First-principles data

Mg2Pt5Au (space group Pbam, No. 55); optB88-vdW; density of states within about 0.4 eV of the Fermi energy: 0.745 states/eV per atom
Hf2ZrNb2S10 (space group P3m1, No. 156); rMS-RPBEl; density of states within about 0.4 eV of the Fermi energy: 0.309 states/eV per atom